Calculations on Ir(111) on top of Cu<sub>2</sub>O(111) with r²SCAN+rVV10 with HSE06 band edges yield an n-type Schottky barrier height of 1.19 eV. With r²SCAN+rVV10 with HSE06 band edges, we obtain for monolayer SnS<sub>2</sub> stacked on monolayer GaSe a conduction band offset (SnS<sub>2</sub> relative to GaSe) of -1.55 eV. Calculations on TiO<sub>2</sub>(110) [P4<sub>2</sub>/mnm] on top of BaSnO<sub>3</sub>(110), fit 2 with r²SCAN+rVV10 yield an ideal work of separation (W<sub>sep</sub>) of 1.05 J m⁻², a shortest interatomic distance across the interface of 1.80 Å and an interface dipole Δ of 1.40 eV. Calculations on SrMg<sub>2</sub>Sb<sub>2</sub>(0001) on top of Sb<sub>2</sub>Te<sub>2</sub>Se(0001) with r²SCAN+rVV10 yield an ideal work of separation (W<sub>sep</sub>) of 0.385 J m⁻², a shortest interatomic distance across the interface of 3.09 Å and an interface dipole Δ of -0.00905 eV. With r²SCAN+rVV10, we obtain for NdMg<sub>2</sub>(100) on top of AlP(100) (remark: this method failed a lab check: work of separation) an ideal work of separation (W<sub>sep</sub>) of 2.38 J m⁻². With r²SCAN+rVV10, we obtain for ZrGeTe<sub>4</sub>(010) on top of AlGaAs<sub>2</sub>(100) [zincblende (110)] an ideal work of separation (W<sub>sep</sub>) of 0.366 J m⁻², a shortest interatomic distance across the interface of 2.65 Å and an interface dipole Δ of -0.251 eV. With r²SCAN+rVV10, we obtain for Y<sub>2</sub>C(0001) on top of NbP(101) an ideal work of separation (W<sub>sep</sub>) of 3.84 J m⁻², a shortest interatomic distance across the interface of 2.64 Å and a work function of Y<sub>2</sub>C minus that of NbP of -1.49 eV. Calculations on PrSF(001)/As<sub>2</sub>Te<sub>3</sub>(100) with r²SCAN+rVV10 with HSE06 band edges (remark: 4f levels left out) yield a valence band offset (PrSF relative to As<sub>2</sub>Te<sub>3</sub>) of -1.70 eV and a conduction band offset (PrSF relative to As<sub>2</sub>Te<sub>3</sub>) of -0.288 eV. Calculations on MoSi<sub>2</sub>(001) on top of Cu<sub>2</sub>CdSiSe<sub>4</sub>(010) with r²SCAN+rVV10 (remark: this method failed a lab check: work of separation) yield an ideal work of separation (W<sub>sep</sub>) of 0.891 J m⁻². Calculations on TiAl(101) on top of CaF<sub>2</sub>(111) with r²SCAN+rVV10 yield an interlayer distance at the interface of 1.99 Å. With r²SCAN+rVV10, we obtain for HoTl(110) on top of monoclinic HfZrO<sub>4</sub>(10-2) [ferroelectric hafnia (210)] (remark: this method failed a lab check: work of separation) an ideal work of separation (W<sub>sep</sub>) of 2.13 J m⁻². With r²SCAN+rVV10 with HSE06 band edges, we obtain for Sr<sub>3</sub>BiN(100)/InGaN<sub>2</sub>(010) [wurtzite (10-10)] a valence band offset (Sr<sub>3</sub>BiN relative to InGaN<sub>2</sub>) of 1.31 eV and a conduction band offset (Sr<sub>3</sub>BiN relative to InGaN<sub>2</sub>) of 0.438 eV.